DFT results

At the r2SCAN meta-GGA level, gold at the zinc position (Au_Zn) in zincite (ZnO) (charge -1, atom: Zn with 4 O at 1.90 to 2.02 Å, 3.9 Å from the defect) shows a net Bader charge on Zn in the ground state of 1.27 e and a defect-induced change in the Bader charge on zinc of 0.00 e. According to r²SCAN+rVV10, Zn adatom on free-standing 1H-WS2 monolayer with a WS_3 vacancy cut from the upper face, one W removed with three of its S neighbours (where it lands from below) has a net Bader charge of Zn of 0.52 e, a Hirshfeld magnetic moment of Zn of 0.00 Bohr magnetons, a spin moment of the whole cell (N↑ − N↓) of 0 Bohr magnetons, a nearest-neighbour Zn–S distance of 2.32 Å and a nearest-neighbour Zn–W distance of 2.67 Å. According to r2SCAN meta-GGA, an extra Zn atom in densified amorphous SiO2 (charge 0, mean over cells) (remark: the glass is a bond-switching model) has a Bader atomic charge of Zn at the TS of the hop of 0.17 e, a M_tot (migration transition state) of 0 Bohr magnetons, a d_min(Zn–X), X = any atom, migration saddle point of 2.37 Å and a host strain energy at the saddle point of the hop of 0.65 eV. At the r²SCAN on r²SCAN+rVV10 geometries level, a surface Zn atom (bonded to 3 O, and to O of the adsorbate; 1.6 Å below the adsorbate-free surface's top heavy atom) beside reacted hexafluoroacetylacetone (enol) (split into C5HF6O2 (on In and Zn) and H (on O)) on bare amorphous InGaZnO4 substrate (coverage 0.86 per nm²) (remark: one small patch, and a learned potential made the glass; other products may be lower) shows a net Bader charge of the zinc atom in the ground state of 1.33 e and a final-state partial charge on Zn from Bader analysis, including the charge of the core hole of 1.93 e. At the r2SCAN meta-GGA level, an additional Zn atom in porous low-k organosilicate (SiCOH) containing two CH3 groups for every three Si (charge +2, mean over cells' lowest sites) (remark: the glass is a bond-switching model) shows a net Bader charge of Zn of 1.39 e and a spin moment of the whole cell (N↑ − N↓) of 0 Bohr magnetons. According to r2SCAN meta-GGA, zinc at the tantalum position (Zn_Ta) in TaSi2 (No. 180) has a Zn Bader charge of 0.47 e, a magnetic moment on the Zn atom of 0.0 Bohr magnetons, a relaxation volume of 0.7 Å3, a shortest Zn-Si interatomic distance of 2.58 Å and a shortest Zn-Ta interatomic distance of 3.21 Å. At the r2SCAN meta-GGA level, zinc diffusing by the vacancy mechanism in HfN (No. 225) (on Hf's site, paired with a vacancy of Hf) shows a Bader charge of Zn in the lowest-energy configuration of 1.16 e, a local magnetic moment on Zn in the most stable configuration of 0.0 Bohr magnetons, a defect relaxation volume in the ground state of -4.7 Å3 and a shortest Zn–N interatomic distance in the most stable configuration of 2.12 Å.